We ran PBEsol+D3(BJ) on the (11-20) surface of AlH3 (R-3c) (11.2 Å film) and found that its ionization potential is 6.49 eV.